Within HSE06@PBE, rocksalt CaO is found to have a calculated band gap of 5.61 eV. In experiments on CaO (Fm-3m), the band gap is 6.9 eV (direct, from optical data).
GeTiO4 in P-3m1 (P-3m1 order with 62% unlike pairs) was studied in LDA+U, where its calculated band gap equals 2.85 eV.
Within r2SCAN, C7 Nb1 Ta6 in Immm, No. 71 (+2% biaxial strain in the (010) plane) is found to have a calculated band gap of 0.00 eV.
Within GW (G0W0@PBE), Ga1 N3 Sc1 Y1 in P3m1, No. 156 (-1.2% biaxial strain in the (0001) plane) is found to have a calculated band gap of 1.46 eV.